Simulation summary

GGA-PBEsol predicts that (Sr, Ge) co-doped layered hexagonal AlN with 8.33% Sr and 8.33% Ge on the cation sites, layers held flat (zero pressure, one Al$_{40}$Sr$_4$Ge$_4$N$_{48}$ SQS) (remark: not checked against measurements) has an energy relative to the wurtzite phase of 272.4 meV per formula unit.
HSE06 on r2SCAN+rVV10 geometries predicts that B3-type GaN with cation-site occupancies of 8.33% Be and 8.33% Hf (zero pressure, one Ga$_{40}$Be$_4$Hf$_4$N$_{48}$ SQS) (remark: not checked against measurements) has an energy relative to the wurtzite phase of 12.3 meV per formula unit.
r2SCAN+rVV10 predicts that B3-type ZnO with cation-site occupancies of 25% Li and 25% In (zero pressure, one Zn$_{24}$Li$_{12}$In$_{12}$O$_{48}$ SQS) (remark: not checked against measurements) has an energy relative to the wurtzite phase of 40.9 meV per formula unit.
DFT-LDA gives rock salt GaN with Zn on 6.25% of the cation sites and W on 2.08% of the cation sites (stress-free, one quasi-random Ga44Zn3WN48 cell) (remark: the same calculation in r2SCAN+rVV10 missed its lab check) an energy relative to the wurtzite phase of 806.5 meV per formula unit.
HSE06 on r2SCAN+rVV10 geometries gives (Sr, Ge) co-doped layered hexagonal AlN with 4.17% Sr and 4.17% Ge on the cation sites, layers held flat (zero pressure, one Al$_{44}$Sr$_2$Ge$_2$N$_{48}$ SQS) (remark: not checked against measurements) an energy relative to the wurtzite phase of 278.2 meV per formula unit.
r2SCAN+rVV10 gives rock salt Al0.75Sc0.25N with P on 4.17% of the anion sites (zero pressure, one Al$_{36}$Sc$_{12}$P$_2$N$_{46}$ SQS) (remark: this method missed its lab check) an energy relative to the wurtzite phase of 244.8 meV per formula unit.
DFT-LDA predicts that B1-phase GaN with Be occupying 8.33% and Si occupying 8.33% of cation sites (zero pressure, one Ga$_{40}$Be$_4$Si$_4$N$_{48}$ SQS) (remark: the same calculation in r2SCAN+rVV10 missed its lab check) has an energy relative to the wurtzite phase of 844.8 meV per formula unit.
r2SCAN+rVV10 gives ZnS, layered hexagonal, buckling suppressed by constraint, Mg dopant on 4.17% of cation sites (zero pressure, one Zn$_{46}$Mg$_2$S$_{48}$ SQS) (remark: not checked against measurements) an energy relative to the wurtzite phase of 336.6 meV per formula unit.
r2SCAN+rVV10 gives cubic (zinc blende) AlN with 6.25 cation% substitutional Ca and compensating N vacancies (2.08% of N sites) (zero pressure, one Al$_{45}$Ca$_3$N$_{47}$ SQS) (remark: not checked against measurements) an energy relative to the wurtzite phase of 58.9 meV per formula unit.
DFT-LDA predicts that B3-type AlN with cation-site occupancies of 16.7% In and 16.7% Y (zero pressure, one Al$_{32}$In$_8$Y$_8$N$_{48}$ SQS) (remark: not checked against measurements) has an energy relative to the wurtzite phase of 44.9 meV per formula unit.
HSE06 on r2SCAN+rVV10 geometries predicts that zinc blende GaN with Sr on 4.17% of the cation sites and Hf on 4.17% of the cation sites (stress-free, one quasi-random Ga44Sr2Hf2N48 cell) (remark: not checked against measurements) has an energy relative to the wurtzite phase of 42.6 meV per formula unit.
DFT-LDA predicts that rock salt AlN with B on 8.33% of the cation sites and Gd on 8.33% of the cation sites (stress-free, one quasi-random Al40B4Gd4N48 cell) (remark: the same calculation in r2SCAN+rVV10 missed its lab check) has an energy relative to the wurtzite phase of 283.5 meV per formula unit.
DFT-LDA predicts that (Zn, Mo) co-doped layered hexagonal GaN with 25% Zn and 8.33% Mo on the cation sites, layers held flat (zero pressure, one Ga$_{32}$Zn$_{12}$Mo$_4$N$_{48}$ SQS) (remark: not checked against measurements; an electronic state is unsure; a structure has almost no gap, so the k-mesh may be too coarse; a structure wasn't relaxed in its final electronic state) has an energy relative to the wurtzite phase of 319.3 meV per formula unit.
GGA-PBEsol gives zinc-blende-type ZnO alloyed with Mn at a cation fraction of 16.7% (zero pressure, one Zn$_{40}$Mn$_8$O$_{48}$ SQS) (remark: not checked against measurements; a structure has almost no gap, so the k-mesh may be too coarse; an electronic state is unsure) an energy relative to the wurtzite phase of 10.9 meV per formula unit.
r²SCAN gives B1-phase Al$_{0.75}$Sc$_{0.25}$N with Mg occupying 4.17% and Zr occupying 4.17% of cation sites (zero pressure, one Al$_{32}$Sc$_{12}$Zr$_2$Mg$_2$N$_{48}$ SQS) (remark: the same calculation in r2SCAN+rVV10 missed its lab check) an energy relative to the wurtzite phase of 170.3 meV per formula unit.
r²SCAN gives rock salt Zn0.67Mg0.33O with Sr on 4.17% of the cation sites (stress-free, one quasi-random Zn30Mg16Sr2O48 cell) (remark: the same calculation in r2SCAN+rVV10 missed its lab check) an energy relative to the wurtzite phase of 82.5 meV per formula unit.
r2SCAN+rVV10 gives rock salt Al0.67Sc0.33N with As on 4.17% of the anion sites (stress-free, one quasi-random Al32Sc16N46As2 cell) (remark: this method missed its lab check) an energy relative to the wurtzite phase of 199.8 meV per formula unit.
HSE06 on r2SCAN+rVV10 geometries predicts that (Mg, Si) co-doped layered hexagonal Al$_{0.75}$Sc$_{0.25}$N with 2.08% Mg and 2.08% Si on the cation sites, layers held flat (zero pressure, one Al$_{34}$Sc$_{12}$SiMgN$_{48}$ SQS) (remark: not checked against measurements) has an energy relative to the wurtzite phase of 112.4 meV per formula unit.
GGA-PBEsol predicts that B3-type AlN with cation-site occupancies of 12.5% Ca and 12.5% Sn (zero pressure, one Al$_{36}$Ca$_6$Sn$_6$N$_{48}$ SQS) (remark: not checked against measurements) has an energy relative to the wurtzite phase of 35.6 meV per formula unit.
r2SCAN+rVV10 predicts that zinc blende GaN with Sr on 4.17% of the cation sites and Ti on 4.17% of the cation sites (stress-free, one quasi-random Ga44Sr2Ti2N48 cell) (remark: not checked against measurements) has an energy relative to the wurtzite phase of 35.2 meV per formula unit.
HSE06 on r2SCAN+rVV10 geometries predicts that B1-phase GaN with Ca occupying 4.17% and Ge occupying 4.17% of cation sites (zero pressure, one Ga$_{44}$Ca$_2$Ge$_2$N$_{48}$ SQS) (remark: the same calculation in r2SCAN+rVV10 missed its lab check) has an energy relative to the wurtzite phase of 879.5 meV per formula unit.
r2SCAN+rVV10 predicts that rock salt AlN with Li on 4.17% of the cation sites and P on 4.17% of the cation sites (stress-free, one quasi-random Al44Li2P2N48 cell) (remark: this method missed its lab check) has an energy relative to the wurtzite phase of 325.9 meV per formula unit.
DFT-LDA predicts that zinc blende ZnO with Mn on 4.17% of the cation sites (stress-free, one quasi-random Zn46Mn2O48 cell) (remark: not checked against measurements) has an energy relative to the wurtzite phase of 11.1 meV per formula unit.
DFT-LDA predicts that (Ga, Y) co-doped layered hexagonal AlN with 4.17% Ga and 4.17% Y on the cation sites, layers held flat (zero pressure, one Al$_{44}$Ga$_2$Y$_2$N$_{48}$ SQS) (remark: not checked against measurements) has an energy relative to the wurtzite phase of 196.4 meV per formula unit.
GGA-PBEsol predicts that (Be, Sn) co-doped layered hexagonal GaN with 12.5% Be and 12.5% Sn on the cation sites, layers held flat (zero pressure, one Ga$_{36}$Be$_6$Sn$_6$N$_{48}$ SQS) (remark: not checked against measurements) has an energy relative to the wurtzite phase of 395.9 meV per formula unit.
GGA-PBEsol gives B3-type GaN with cation-site occupancies of 8.33% Li and 16.7% Zr (zero pressure, one Ga$_{36}$Zr$_8$Li$_4$N$_{48}$ SQS) (remark: not checked against measurements) an energy relative to the wurtzite phase of 73.1 meV per formula unit.
HSE06 on r2SCAN+rVV10 geometries gives B1-phase AlN with Li occupying 2.08% and Hf occupying 4.17% of cation sites (zero pressure, one Al$_{45}$Hf$_2$LiN$_{48}$ SQS) (remark: the same calculation in r2SCAN+rVV10 missed its lab check) an energy relative to the wurtzite phase of 254.1 meV per formula unit.
r2SCAN+rVV10 predicts that (Ca, Hf) co-doped layered hexagonal Al$_{0.75}$Sc$_{0.25}$N with 8.33% Ca and 8.33% Hf on the cation sites, layers held flat (zero pressure, one Al$_{28}$Sc$_{12}$Hf$_4$Ca$_4$N$_{48}$ SQS) (remark: not checked against measurements) has an energy relative to the wurtzite phase of 78.0 meV per formula unit.
r²SCAN gives rock-salt Zn$_{0.67}$Mg$_{0.33}$O doped with 4.17 at.% Ca (cation basis) (zero pressure, one Zn$_{30}$Mg$_{16}$Ca$_2$O$_{48}$ SQS) (remark: the same calculation in r2SCAN+rVV10 missed its lab check) an energy relative to the wurtzite phase of 48.9 meV per formula unit.